Simulation summary

cadmium gold phosphide CdAuP3 in C2/m
functional: PBE+D3
remark: doubtful: it includes the strain energy of another functional's geometry
ΔH_mix relative to Au2P3 (C2/m) and Cd2P3 (C2/m): -57.90 meV atom⁻¹